Computed values

amorphous InGaZnO$_4$, O atom (bonded to 2 In and 1 Ga; 3.38 Å from the defect) at an O vacancy holding one H (charge -1; as H on metal; the missing O was bonded to 1 In, 1 Ga and 1 Zn; nearest metals In at 1.6 Å, Ga at 1.7 Å, Zn at 2.5 Å, Zn at 2.7 Å and Ga at 3.7 Å) by LAK on r2SCAN geometries (remark: such values missed their lab check; a learned potential made the glass; metals trap two of the electrons, and in HSE06 such forms are almost never as stable as charge +1) -> quadrupole coupling C_Q of ¹⁷O 5.23 MHz
In-Ga-Zn oxide (amorphous, 2:1:1 metal atomic ratio), O atom (bonded to 3 In and 1 Zn; 3.23 Å from the defect) at an O vacancy holding one H (charge -1; as H on metal; the missing O was bonded to 1 In and 2 Ga; nearest metals Ga at 1.8 Å, In at 2.1 Å, Ga at 2.7 Å, In at 3.2 Å and Zn at 3.3 Å) by r2SCAN (remark: such values missed their lab check; a learned potential made the glass; it may ionize in a larger cell; metals trap two of the electrons, and in HSE06 such forms are almost never as stable as charge +1; includes a lasting rearrangement of the glass) -> quadrupole coupling C_Q of ¹⁷O 2.41 MHz, field-gradient asymmetry η 0.59